Calculated properties

When K2AgYb3S6 (C2/m) is calculated with DFT (r2SCAN) (remark: doubtful: a missing or small moment may come from starting with too little spin, or none), the DOS near EF (about ±0.4 eV) is 2.675 states/eV per atom.

When CrFe₃Te₄ (P-43m) ((001) plane strained biaxially by -3%) is calculated with DFT (LDA), the magnetic moment per atom is 0.84 μ_B/atom.

We ran DFT (r2SCAN) on HfTi₃C₂N₂ (Pmmm) ((001) plane strained biaxially by -1%) and found that its average volume per atom is 10.3 Å³/atom.

We ran MACE-MPA-0 (machine-learned potential) on SiGe7 (P-4m2) (-3% uniaxial strain along [001]) and found that its average volume per atom is 22.7 Å³/atom.